Simulation summary

compound	system	theory	remark	dopant solution energy with corundum Al2O3 and monoclinic HfO2 as reservoirs [eV per Al]	vacuum-level step of the doped film minus that of the undoped film (each as the originally higher-level face minus the other) [eV]
unsupported (010) nanosheet comprising 6 cationic layers of orthorhombic Pca21-HfO2	polar axis c, 2×1 cell, bare, doped with 2 Al for Hf and 1 O vacancy per 53 Å² cell, dopants in the second cation layer at the face with the higher vacuum level before doping	PBEsol on r²SCAN+rVV10 geometries	not checked against measurements	0.506	-0.38